Calculated properties

thermal ALD of NiAl on Al/Ni-terminated NiAl(110) from Ni(dmap)2, then Al(CH3)3, then H2 (doses: 10 Pa for 2 s then 100 Pa for 10 s then 100 Pa for 10 s, with 5 s purges, dmap: 1-dimethylamino-2-propoxide) was studied in a mean-field microkinetic model on rev-vdW-DF2 (worse than guessing on published processes) (remark: this model missed its lab check; growth from the precursor alone may be false; the model has no sink for the precursor's carbon, so any that stays limits growth; saturation is unsure, as dense layers rebuild the surface; unlimited, CVD-like growth from an endless supply of gas, off the film's composition, with solid C favoured), where its net Al deposition per ALD cycle at 100 °C equals 0.00 atoms/nm² and its net Ni deposition per ALD cycle at 100 °C equals 1.1 atoms/nm².
thermal ALD of Ni2Al3 on Al-terminated Ni2Al3(10-11) from Ni(iPr-amd)2, then Al(CH3CH(CH2)CH3)3 (doses: 10 Pa for 2 s then 100 Pa for 10 s, with 5 s purges, iPr-amd: N,N'-diisopropylacetamidinate) was studied in a mean-field microkinetic model on r2SCAN+rVV10//rev-vdW-DF2 (worse than guessing on published processes) (remark: this model missed its lab check; the precursor already loosens a ligand as it lands; the model has no sink for the precursor's carbon, so any that stays limits growth; saturation is unsure, as dense layers rebuild the surface; no growth of Ni2Al3, with solid AlN favoured; that may be false, as this functional puts deposition too far uphill; the co-reactant alone keeps depositing its own metal), where its net Al deposition per ALD cycle at 100 °C equals 0.0084 atoms/nm² and its net Ni deposition per ALD cycle at 100 °C equals 0.0066 atoms/nm².
thermal ALD of ZrAl3 on Al-terminated D023-ZrAl3(110) from Zr(N(CH3)2)3Cp, then Al(CH3)3, then H2 (doses: 10 Pa for 2 s then 100 Pa for 10 s then 100 Pa for 10 s, with 5 s purges) was studied in a mean-field microkinetic model on rev-vdW-DF2 (worse than guessing on published processes) (remark: this model missed its lab check; the model has no sink for the precursor's carbon, so any that stays limits growth; no growth of ZrAl3, with solid ZrN favoured; that may be false, as this functional puts deposition too far uphill), where its net Al deposition per ALD cycle at 100 °C equals 0.00 atoms/nm² and its net Zr deposition per ALD cycle at 100 °C equals 0.00 atoms/nm².
thermal ALD of CuAl2 on Al/Cu-terminated θ-CuAl2(101) from [Cu(iPr-amd)]2, then AlI3, then H2 (doses: 10 Pa for 2 s then 100 Pa for 10 s then 100 Pa for 10 s, with 5 s purges, iPr-amd: N,N'-diisopropylacetamidinate) was studied in a mean-field microkinetic model on RPBE//rev-vdW-DF2 (worse than guessing on published processes) (remark: this model missed its lab check; growth from the precursor alone may be false; the precursor already loosens a ligand as it lands; the model has no sink for the precursor's carbon, so any that stays limits growth; saturation is unsure, as dense layers rebuild the surface; no growth of CuAl2, with solid C favoured; that may be false, as this functional puts deposition too far uphill), where its net Al deposition per ALD cycle at 100 °C equals 0.00 atoms/nm² and its net Cu deposition per ALD cycle at 100 °C equals 0.015 atoms/nm².